amorphous HfO2 with 6.7 OH per 100 Å² of surface, tris(methylcyclopentadienyl)yttrium adsorbed on a full inhibitor layer of (dimethylamino)trimethylsilane (bound by SiMe3(NMe2) + H* → SiC3H9* + C2H7N; 2.5 per nm²), less one molecule per cell,, 1.19 nm² cell, gas at 10 Pa by transition-state theory on HSE06-D3(BJ)//r²SCAN+rVV10 (remark: not checked against measurements; one patch of a glass that a learned potential made; with estimated vibrations) -> log10 of the equilibrium fractional coverage by the intact molecule, ignoring reactions (250 °C) -3.2